DFT (r2SCAN) gives Mo₂NiRh (Pmmm, no. 47) an atomic volume of 13.7 Å³/atom.

DFT (r2SCAN) predicts that GaN₂NiTi₄ (P6̄m2, no. 187) has a density of states within about 0.4 eV of the Fermi energy of 0.596 states/eV per atom.

r2SCAN+SOC predicts that a neutral ruthenium vacancy (VRu) in GaPdRuZr (I4̄m2, no. 119) (32-atom simulation cell) has a density of states within about 0.4 eV of the Fermi energy of 0.383 states/eV per atom.

DFT (r2SCAN) predicts that α-ruthenium tetraphosphide has a cell length a of 4.703 Å, a unit cell dimension b of 4.691 Å and a unit cell dimension c of 7.122 Å.